{"compound": "orthorhombic ScC (scandium monocarbide)", "space_group": "No. 62", "method": "anisotropic Eliashberg theory in r2SCAN", "superconducting transition temperature from anisotropic Eliashberg theory with the r2SCAN functional [K]": 1.4}
{"compound": "monoclinic Na₂CdSiO₄", "space_group": "No. 7", "system": "carriers: electrons", "method": "HSE06 with spin-orbit coupling where it matters", "conduction-band effective mass [m0]": 0.46}
{"compound": "tetragonal LiZn₂AlS₄", "space_group": "No. 82", "system": "bands: hse06, direction: fastest, kelvin: 300, field: 100, length: 50, height: 0.15", "method": "ensemble Monte Carlo (on r2SCAN's valleys corrected by HSE06, with an input set by hand)", "remark": "with an input chosen by hand", "electron drift mobility in the field direction from Monte Carlo simulation [cm2/V·s]": 290}
{"compound": "orthorhombic Ta₃B₂C", "space_group": "No. 65", "method": "r2SCAN, with independent particles", "imaginary refractive index k of the film at 193 nm": 2.10, "real part of the film's complex refractive index at 193 nm": 2.18}